Simulation summary

K4Ag3AuZr2S8 (C2, #5), ε_[001] = +0.8%, uniaxial by DFT (PBEsol) -> energy relative to the unstrained cell 0.089 meV/atom, uniaxial stress, positive in tension 0.161 GPa